First-principles data

Compound & Symmetry & Case & Functional & Result \\
\hline
triclinic AgC2N2H4S & P-1, no. 2 & phosphorus at the nitrogen position (2-fold site), site fraction 1/12 & hybrid DFT (HSE06) & lattice constant a 6.164 Å; lattice constant b 7.008 Å; lattice constant c 7.436 Å; mean distance from the doped site to its nearest neighbour 1.585 Å; change in volume per atom 5.695 % \\
tetragonal VAu3 & I4/mmm, no. 139 & - & DFT (r2SCAN) & lattice constant a 4.125 Å; lattice constant c 7.937 Å \\
SrInSnH & P3m1 & - & DFT (r2SCAN) & lattice constant a 4.669 Å; lattice constant c 5.260 Å; density 5.388 g/cm³; mean distance to the nearest neighbour 2.341 Å; mean distance from Sn to its 3 nearest neighbours 2.815 Å \\
cubic MgRuRhSi & F-43m, no. 216 & gallium at the silicon position, site fraction 1/8 & DFT (r2SCAN) & lattice constant a 5.957 Å; mean distance from the doped site to its 8 nearest neighbours 2.625 Å; change in volume per atom 0.809 % \\